| Compound | Symmetry | System | Functional | Result |
|---|---|---|---|---|
| NaLaHf2O6 | Imm2, no. 44 | neutral interstitial F atom, 30 atoms per supercell | r²SCAN | total spin magnetic moment of the cell 1 Bohr magnetons; maximum spin magnetic moment on a single atom 0.512 Bohr magnetons |
| Ba4Mg3Ag | P4/mmm, no. 123 | Au atom occupying a Mg lattice site (14-fold site), substitution level 1/12 | r²SCAN | density of states within about 0.4 eV of the Fermi energy 0.906 states/eV per atom |